{"compound": "stibnite Sb2S3", "system": "(001)-plane biaxial strain: +3%", "method": "r2SCAN50", "theoretical direct gap Eg,dir [eV]": 3.715, "measured": "unstrained Sb2S3 (Pnma): smallest direct gap 1.72 eV (single crystal, direct, optical absorption)"}
{"compound": "GaNbO4", "space_group": "C2/m", "system": "+0.75% biaxial strain in the (001) plane", "method": "PBEsol", "theoretical direct gap Eg,dir [eV]": 3.789}